Computed values

At the an independent-particle absorption spectrum (r²SCAN, shifted to HSE06's gap) level, Sr2AlO3F [P4/nmm] (gap: HSE06, wavelength: 589, thickness: 500) shows a calculated height of the onset of absorption above the band gap of 0.92 eV, a refractive index at 589 nm of 1.75 and a birefringence at 589 nm of 0.019.
At the an independent-particle absorption spectrum (r²SCAN+rVV10, shifted to HSE06's gap) level, Ag3AsS4 [Pmn21] (gap: HSE06, wavelength: 589, thickness: 500) shows a calculated height of the onset of absorption above the band gap of 0.13 eV, a refractive index at 589 nm of 3.10 and a birefringence at 589 nm of 0.083.
At the an independent-particle absorption spectrum (r²SCAN, shifted to G0W0's gap) level, MgGaF5 [C2221] (gap: G0W0, wavelength: 157, thickness: 500) shows a calculated height of the onset of absorption above the band gap of 0.12 eV, a refractive index at 157 nm of 1.45 and a birefringence at 157 nm of 0.008.
According to an independent-particle absorption spectrum (r²SCAN+D4, shifted to HSE06's gap), C14H12O3N4 [P21] (gap: HSE06, wavelength: 589, thickness: 500) has a calculated height of the onset of absorption above the band gap of 0.13 eV, a refractive index at 589 nm of 2.11 and a birefringence at 589 nm of 0.844.